HSE06 hybrid DFT gives missing oxygen atom in amorphous In-Ga-Zn oxide with In, Ga and Zn in the atomic ratio 3:1:1 (sample average) (remark: a learned potential made the glass; not checked against measurements) a long-range diffusion barrier relative to the most stable site, q = +2 of 1.38 eV. DD-PBE0 predicts that missing oxygen atom in amorphous In-Ga-Zn oxide with In, Ga and Zn in the atomic ratio 1:4:1 (sample #3, 174 atoms) (remark: a learned potential made the glass; not checked against measurements) has a long-range diffusion barrier relative to the most stable site, q = +2 of 1.49 eV. HSE06 (relaxed in HSE06) predicts that H_i defect in amorphous In-Ga-Zn oxide, cation ratio In:Ga:Zn = 3:2:1 (sample average) (remark: a learned potential made the glass; the activation energy is too high, to judge by measurements) has a long-range diffusion barrier relative to the most stable site, q = +1 of 1.25 eV. HISS predicts that interstitial H in amorphous In-Ga-Zn oxide (In:Ga:Zn = 5:1:6) (162-atom sample no. 1) (remark: a learned potential made the glass; the activation energy is too high, to judge by measurements; the highest saddle's energy is only estimated) has a long-range diffusion barrier relative to the most stable site, q = +1 of 1.22 eV.